With hybrid DFT (HSE06), we obtain for monoclinic KLiO7S2 in #3 a magnetic moment of 0.00 μ_B/atom.

Calculations on tetragonal As2Be4Na2Si in #139 with HSEsol yield a magnetic moment of 0.00 μ_B/atom.

Calculations on Cs2MoICl5 in C2 with r2SCAN+U+rVV10 yield a magnetic moment of 0.00 μ_B/atom.

With DFT (r2SCAN), we obtain for orthorhombic C2V2W in #63 a magnetic moment of 0.00 μ_B/atom.

Calculations on orthorhombic cesium triiodide in #62 with DFT-PBE yield a magnetic moment of 0.00 μ_B/atom.

With r2SCAN+U, we obtain for monoclinic INa2NiO6 in #14 a magnetic moment of 0.10 μ_B/atom.

With r2SCANh, we obtain for otavite (cadmium carbonate) in #167 a magnetic moment of 0.00 μ_B/atom.

Calculations on Lu2Co9Pt7 in P4/mmm with DFT-PBEsol (remark: the magnetic order is undecided) yield a magnetic moment of 0.90 μ_B/atom.

Calculations on rhombohedral Al4Ir2Mn in #166 with DFT (r2SCAN) yield a magnetic moment of 0.48 μ_B/atom.

With DFT-PBE, we obtain for HfSeS in P3m1 a magnetic moment of 0.00 μ_B/atom.

With r2SCAN+rVV10, we obtain for orthorhombic yttrium hydroxide in #31 a magnetic moment of 0.00 μ_B/atom.

Calculations on hexagonal Mn3Sb4Ti in #194 with DFT (r2SCAN) yield a magnetic moment of 1.42 μ_B/atom.